Calculated properties

compound & symmetry & method & E_F − E_V at the p-type doping limit [eV] & n-type doping limit below the CBM [eV] \\
\hline
NbW₂S₅Cl & Pm, No. 6 & the study of doping limits (r2SCAN+rVV10, against HSE06's band edges) & -0.37 & 0.95 \\